formula; space group; method; energy of mixing ΔE_mix (reference states: HfTi2Fe3Rh3Ga3 and HfTi2Fe3Ir3Ga3, both in space group Imm2) [meV per atom]
monoclinic HfTi2Fe3Ir2RhGa3; Cm; DFT-HSE06; 1.270